Computed values

With PBEsol on HSE06 geometries, we obtain for Ge on Zr's site in monoclinic ZrO2 [P21/c] (charge -1, spin 1/2, about C1 symmetry, nucleus: O with 1 Ge at 1.87 Å and 2 Zr at 2.11 to 2.12 Å, 1.87 Å from the atom with the most spin) (remark: this charge is never the stable one) an isotropic part of the ¹⁷O hyperfine tensor of -18.2 MHz, an anisotropic ¹⁷O hyperfine coupling constant b (A∥ = a + 2b) of -9.57 MHz, an eQV_zz/h at the ¹⁷O nucleus of -3.00 MHz and a net spin within the atom's Voronoi cell of 0.060 electrons.